{"formula": "bare (0001) surface of α-Al2O3", "case": "ordered monolayer of the thiol C12H26S (R-SH → RS* + H*, R = dodecyl, H* on a surface anion)", "xc": "optB88-vdW on rev-vdW-DF2 geometries", "remark": "this kind of calculation missed its lab check", "grafting density giving the lowest per-molecule energy (of 2.56, 3.41 and 5.11) [molecules/nm²]": 3.41}
{"formula": "bare monoclinic HfO2(-111)", "case": "ordered monolayer of the carboxylic acid C13H26O2 (R-COOH → RCOO* + H*, R = dodecyl, H* on a surface anion)", "xc": "optB88-vdW on rev-vdW-DF2 geometries", "remark": "this kind of calculation missed its lab check", "molecular surface concentration (2.29 or 4.58, whichever has the lower energy per molecule) [molecules/nm²]": 2.29}
{"formula": "pristine (111) facet of Ir", "case": "ordered monolayer of the carboxylic acid C19H38O2 (R-COOH → RCOO* + ½ H2, R = octadecyl)", "xc": "rev-vdW-DF2", "remark": "this kind of calculation missed its lab check", "grafting density giving the lowest per-molecule energy (of 3.93, 4.49 and 5.24) [molecules/nm²]": 4.49}
{"formula": "pristine (111) facet of Cu", "case": "ordered monolayer of the phosphonic acid C12H24F3O3P (R-PO(OH)2 → RPO3H* + ½ H2, R = 12,12,12-trifluorododecyl)", "xc": "r²SCAN+rVV10 on rev-vdW-DF2 geometries", "remark": "this kind of calculation missed its lab check", "grafting density giving the lowest per-molecule energy (of 3.04, 3.64 and 4.55) [molecules/nm²]": 3.64}
{"formula": "adsorbate-free monoclinic ZrO2(-111) surface", "case": "ordered monolayer of the carboxylic acid C3H6O2 (R-COOH → RCOO* + H*, R = ethyl, H* on a surface anion)", "xc": "rev-vdW-DF2", "remark": "this kind of calculation missed its lab check", "molecular surface concentration (2.25 or 4.51, whichever has the lower energy per molecule) [molecules/nm²]": 2.25}
{"formula": "pristine (110) facet of W", "case": "ordered monolayer of the phosphonic acid C4H11O3P (R-PO(OH)2 → RPO3* + H2, R = butyl)", "xc": "BEEF-vdW on rev-vdW-DF2 geometries", "remark": "this kind of calculation missed its lab check", "grafting density giving the lowest per-molecule energy (of 3.54, 4.04 and 4.72) [molecules/nm²]": 4.04}
{"formula": "bare monoclinic WO3(001)", "case": "ordered monolayer of the sulfonic acid C10H5F17O3S (R-SO3H → RSO3* + H*, R = 1H,1H,2H,2H-perfluorodecyl, H* on a surface anion)", "xc": "BEEF-vdW on rev-vdW-DF2 geometries", "remark": "this kind of calculation missed its lab check; at one density or more, protons moved, so the layer isn't quite the equation's product", "molecular surface concentration (1.84 or 3.69, whichever has the lower energy per molecule) [molecules/nm²]": 3.69}
{"formula": "4H-SiC(0001), with one OH on each top Si atom", "case": "ordered monolayer of the silanetriol C12H28O3Si (O-H* + R-Si(OH)3 → O-Si(OH)2R* + H2O, R = dodecyl)", "xc": "r²SCAN+rVV10 on rev-vdW-DF2 geometries", "remark": "this kind of calculation missed its lab check; on the hexagonally stacked one of this polytype's two terraces; the silanes aren't cross-linked", "grafting density giving the lowest per-molecule energy (of 3.49, 4.07 and 4.88) [molecules/nm²]": 4.07}
{"formula": "pristine (110) facet of Mo", "case": "ordered monolayer of the thiol C12H23F3S (R-SH → RS* + ½ H2, R = 12,12,12-trifluorododecyl)", "xc": "rev-vdW-DF2", "remark": "this kind of calculation missed its lab check", "grafting density giving the lowest per-molecule energy (of 3.58, 4.09 and 4.77) [molecules/nm²]": 3.58}
{"formula": "pristine (111) facet of Au", "case": "ordered monolayer of the phosphonic acid C6H7O3P (R-PO(OH)2 → RPO3H* + ½ H2, R = phenyl)", "xc": "BEEF-vdW on rev-vdW-DF2 geometries", "remark": "this kind of calculation missed its lab check; without the herringbone reconstruction", "grafting density giving the lowest per-molecule energy (of 3.43, 3.92 and 4.58) [molecules/nm²]": 3.43}
{"formula": "TiO2(101) (anatase, clean surface)", "case": "ordered monolayer of the amine C10H6F17N (R-NH2 → RNH2*, R = 1H,1H,2H,2H-perfluorodecyl)", "xc": "r²SCAN+rVV10 on rev-vdW-DF2 geometries", "remark": "this kind of calculation missed its lab check", "grafting density giving the lowest per-molecule energy (of 2.07, 2.58 and 3.45) [molecules/nm²]": 2.07}
{"formula": "unfunctionalized TiN(100)", "case": "ordered monolayer of the phosphonic acid C4H11O3P (R-PO(OH)2 → RPO3H* + ½ H2, R = butyl)", "xc": "r²SCAN+rVV10 on rev-vdW-DF2 geometries", "remark": "this kind of calculation missed its lab check", "grafting density giving the lowest per-molecule energy (of 3.2, 3.74 and 4.48) [molecules/nm²]": 4.48}